First-principles data

1. ZnSr3N (space group Pm-3m, cubic), neutral missing nitrogen atom (V_N), 35-atom cell, μ_i = μ_i(pure element): SOGGA (remark: doubtful: it includes the strain energy of another functional's geometry) formation energy 0.99 eV